| formula | system | method | remark | result |
|---|---|---|---|---|
| vacuum-separated Hf₀.₅Zr₀.₅O₂ (111) slab containing 6 cation planes and constructed from the non-centrosymmetric orthorhombic structure (space group Pca2_1) | polar axis c, Hf and Zr in alternate planes, bare | r2SCAN+rVV10 | not checked against measurements; includes the effect of the field from its faces' net charge | surface excess energy per unit area relative to the parent crystal, averaged over both sides 1.694 J m⁻²; relative energy ΔE referenced to monoclinic P21/c bulk 438.6 meV per cation |
| a free-standing (001) film of 4 cation layers cut from polar orthorhombic (Pca21) ZrO2 | polar axis c, with 2 × (O replaced by 2 F) on each face per 27 Å² cell, faces named by its polarization as cut | LDA on r2SCAN+rVV10 geometries | not checked against measurements; the film left that phase as it relaxed, and what it became depends on the search | excess energy normalised to surface area, averaged over both sides, taking the crystal and free HF and H₂O at 0 K as zero -1.541 J m⁻²; ΔE vs. bulk m-phase (P21/c) and free HF and H₂O at 0 K -601.9 meV per cation; vacuum level difference between the polar faces (positive minus negative) 0.00 eV |
| a free-standing (111) film of 2 cation layers cut from polar orthorhombic (Pca21) HfO2 | polar axis c, with 4 H2O taken up on each face per 45 Å² cell | r2SCAN on r2SCAN+rVV10 geometries | not checked against measurements; includes the effect of the field from its faces' net charge | slab energy in excess of the bulk crystal and free H₂O at 0 K, divided by the total area of both surfaces -0.301 J m⁻²; total energy referenced to the bulk monoclinic (P21/c) crystal and isolated H₂O molecules at T = 0 K -149.3 meV per cation |